First-principles data

ωB97M-V/C-PCM//B3LYP-D4 gives the aqueous cleavage of the Ga-O bond of Ga(OH)2(H2O)-OSn(OH)3 (a cluster model of an oxide of In, Ga, Zn or Sn, such as IGZO or ITO) by water (+3 explicit H2O, pure H2O, hydrolysis) (remark: this method missed its lab check; the change with temperature is unreliable; the metal has fewer neighbors than in many solids, so may react far more easily than its film; the metal may hold too few waters; ωB97M-V's barriers on metals are below measured ones; forms with a further bridge, which can be much lower, were left out) a base-10 logarithm of the per-bond Eyring rate (s⁻¹) in neat water at 80 °C of 8.0 and a base-10 logarithm of the per-bond Eyring rate (s⁻¹) in neat water at 160 °C of 9.0.
RPBE//r2SCAN+rVV10 predicts that the reaction N-H* + TiCl4 → N-TiCl3* + HCl (first ligand exchange) on (101̄0) surface of GaN with one NH₂ group on each outermost gallium atom and one hydrogen atom on each outermost nitrogen atom (calculated in a cell of 0.99 square nanometers) (remark: not checked against measurements) has an adsorption energy prior to reaction (negative values indicate binding) of -0.18 eV, an energy of reaction ΔEr (reactants and products both separated) of 0.48 eV, a ΔE (separated reactants → adsorbed products, before desorption) of 0.45 eV and an E_des of the gas-phase product of 0.03 eV.
PBE0-D3(BJ)/SMD//B3LYP-D4 with no outer waters predicts that the aqueous equilibrium [Ge(OH)5]⁻ + C9H7NO ⇌ [Ge(C9H6NO)(OH)4]⁻ + H2O (ligand, in any protonation state: 8-hydroxyquinolinate) (remark: not checked against measurements, and ωB97M-V/SMD's mean absolute error on binding constants is 9.3 log units) has a log K at 25 °C of 2.6.
HSE06 predicts that a nitrogen–vacancy defect pair (N_O–V_Al) in theta-Al₂O₃ (charge +3, spin 1/2, on the Al site with 4 O at a mean 1.77 Å and the O site with 3 Al at a mean 1.83 Å, about Cs symmetry, nucleus: O with 1 N at 1.34 Å and 3 Al at 2.15 to 2.17 Å, 1.34 Å from the atom with the most spin) has a ¹⁷O isotropic hyperfine coupling constant of -29.9 MHz, an electron–nuclear dipolar coupling constant T for ¹⁷O (A∥ = A_iso + 2T) of -26.1 MHz, a nuclear quadrupole coupling constant of ¹⁷O of -14.9 MHz, a ηQ of 0.15, an integrated spin magnetization in the atom's Voronoi volume of 0.126 electrons and a s-projected spin magnetization within the atom's PAW sphere of 0.004 electrons.